{"compound": "BaZrTiO5", "space_group": "No. 15", "system": "fixed BaZrGeO5 cell", "method": "DFT-LDA", "calculated lowest direct bandgap [eV]": 3.509}
{"compound": "CsRb3Pd2H8", "space_group": "No. 81", "method": "r2SCAN meta-GGA", "calculated lowest direct bandgap [eV]": 3.251}
{"compound": "Zn3AsCl3", "space_group": "No. 6", "method": "HSE06 hybrid DFT", "calculated lowest direct bandgap [eV]": 2.043, "hole effective mass (harmonic mean over directions) [m₀]": 0.346}
{"compound": "Sc4C3", "space_group": "No. 220", "method": "TPSS", "calculated lowest direct bandgap [eV]": 0.418}